Formula, Space group, System, Theory, Remark, Result, experiment
CuNaC2, "P4/mmm, no. 123", -, HSE06, -, computed minimum direct energy gap 2.169 eV, -
Ga4As3Sb, "Amm2, no. 38", -, rSCAN, doubtful: the gap is so narrow that the bands may be crossed or inverted, computed minimum direct energy gap 0.104 eV, "GaAs0.75Sb0.25 (alloy, F-43m): band gap = 1.08 eV (film, 300 K, photoemission)"
In3GaSe3S, R3m, +1.5% shear strain between [1-100] and [0001], HSE06+D3(BJ), -, computed minimum direct energy gap 1.246 eV; energy difference ΔE with respect to the unstrained lattice 0.230 meV atom⁻¹; τ 0.178 GPa, -
2H-SnS2, "P-3m1, no. 164", pressurized to 3 GPa, N12-SX, -, computed minimum direct energy gap 2.945 eV, "SnS2 (CdI2 type (C6), P-3m1) at ambient pressure: smallest direct gap = 2.88 eV (direct transition, optical absorption)"
Lu2O2Te, "P-3m1, no. 164", fixed Lu2O2Se cell, AM05, -, computed minimum direct energy gap 0.754 eV, -
SnSiO4, "Pnc2, no. 30", -, HSE06, -, computed minimum direct energy gap 4.613 eV; shear modulus (VRH average) 69.95 GPa; aggregate Young's modulus Y (VRH) 186.0 GPa; polycrystalline Poisson's ratio ν (Hill average) 0.330; isotropic aggregate VP 6.774 km/s; vt (polycrystal) 3.414 km/s, -
SiTiN2O, "I4mm, no. 107", -, HSE06, -, computed minimum direct energy gap 3.467 eV, -
Zn3Mg2Se4Te, "Imm2, no. 44", pressurized to 6 GPa, HSE06, -, computed minimum direct energy gap 2.650 eV, -
Sc2S3, R-3c, +1.6% biaxial strain in the (11-20) plane, r²SCAN+rVV10, -, computed minimum direct energy gap 1.996 eV, unstrained Sc2S3 (Fddd): band gap = 2.78 eV
In3AlP2As2, Amm2, +1% uniaxial strain along [001], HSE06, -, computed minimum direct energy gap 1.247 eV; energy difference ΔE with respect to the unstrained lattice 0.516 meV atom⁻¹; stress along the uniaxial loading direction (positive for tension) 0.654 GPa, -
Cd2Mg2SSe3, "P3m1, no. 156", "under biaxial strain of +2% in the (11-20) plane, other dimensions fixed", DD-r²SCANH, -, computed minimum direct energy gap 2.748 eV, -
YSeF, "P63mc, no. 186", -, HSE06, -, computed minimum direct energy gap 3.752 eV, -